## Ti3HgCd (space group I4mm)
GGA-PBEsol results
calculated band gap: 0.00 eV

## Al₇O₃(PO₄)₅ (space group C2)
HSE results
calculated band gap: 7.06 eV

## K₈Al₂O₇ (space group P2₁/c)
HSE results
calculated band gap: 3.78 eV

## Tl₂Si₂O₅ (space group Fm3̄m)
HSE results
calculated band gap: 4.03 eV

## ordered In₀.₂₅Al₀.₇₅As (space group P4̄3m)
HSE results
calculated band gap: 2.16 eV

## AlN (space group F-43m)
HSE results
calculated band gap: 4.56 eV
measured: band gap = 5.34 eV (zincblende)

## NaTaSe₂ (space group P6₃/mmc)
r²SCAN results
calculated band gap: 0.69 eV

## CrWS₄ (space group P6̄m2)
HSE results
calculated band gap: 0.00 eV

## HgInGaTe4 (space group P212121)
HSE06 with spin-orbit coupling results
calculated band gap: 0.95 eV

## K3AgCO3 (space group P63/mmc)
r²SCAN results
calculated band gap: 0.00 eV

## WMo₃Se₂S₆ (space group P6̄m2)
HSE06+D3 results
calculated band gap: 1.19 eV

## BaGaSiH (space group R3m)
HSE06+D3 results
calculated band gap: 1.09 eV

## ZnBe2Te3 (space group Cmc21)
HSE results
calculated band gap: 2.76 eV

## Cs₆ZnTl₆Ge₆ (space group Pa3̄)
HSE results
calculated band gap: 0.78 eV

## germanium ditelluride (GeTe₂) (space group Fdd2)
HSE results
calculated band gap: 1.33 eV
measured: GeTe2 (phase not stated): optical gap = 0.81 eV (film, annealed at 120 °C, partly crystallised, Tauc plot)

## ordered Hg₀.₅Cd₀.₅Te (space group P3m1)
r²SCAN results
calculated band gap: 0.18 eV

## Ag₂HgSiTe₂Se₂ (space group C2)
HSE results
calculated band gap: 1.01 eV

## Nd₂MgSnO₆ (space group P2₁/c)
DD-RSH-CAM results
remark: 4f levels left out
calculated band gap: 7.13 eV

## ordered Hf₀.₅Ti₀.₅N (space group R3̄m)
GGA-PBEsol results
calculated band gap: 0.00 eV

## MgMnGe (space group Pnma)
r²SCAN results
calculated band gap: 0.00 eV

## Zn2AlO2N (space group Cmc21)
r²SCAN results
calculated band gap: 2.30 eV

## half-Heusler HfCoAs
HSE results
calculated band gap: 1.80 eV

## SrMgSnO₄ (space group Pmc2₁)
HSE results
calculated band gap: 4.43 eV

## Rb2KBa2W2O8(AsO4) (space group P-1)
r²SCAN results
calculated band gap: 4.48 eV